First-principles data

formula  symmetry  system  theory  result
ScMgAu2Si2  P-6m2  (10-10) face, top layer 2 Au, then 2 Si and, on the other side, top layer ScMg, then 2 Si  DFT-r2SCAN  avg. surface energy γs 1.54 J m-2; average tensile surface stress (τ11 + τ22)/2 0.1 N/m
Na3OCl  Pm-3m  (210) face, top layer NaCl, then Na2O and, on the other side, top layer Na2O, then NaCl  DFT-r2SCAN  avg. surface energy γs 0.58 J m-2; height of occupied surface states above the valence-band maximum (VBM) 1.00 eV; offset of the empty surface band minimum below the bulk CBM 0.32 eV; average tensile surface stress (τ11 + τ22)/2 0.3 N/m